Calculated properties

- Sn2Pb2SeS2Te (space group #47): r2SCAN (remark: doubtful: the cell and its end members may not have kept one structure) energy relative to the composition-weighted average of Pb2Sn2Se3Te and Pb2Sn2S3Te in their Pmmm forms 10.14 meV per atom